DFT results

Calculations on a surface Al atom (bonded to 4 O, and to C of the adsorbate; 1.6 Å below the adsorbate-free surface's top heavy atom) beside intact adsorbed MgCp2 on amorphous Al2O3 with 7.2 OH groups/nm² (θ = 0.90 nm⁻²) with HSE06 ΔSCF on r2SCAN+rVV10 geometries (remark: its lab check passed, but had no case like this; one small patch, and a learned potential made the glass; the surface is metastable, as it has a lower form; partly dissociated, with a bond stretched by over 18%; a bond of the surface opens) yield an Al 2p3/2 binding energy shift relative to the substrate peak of 0.11 eV.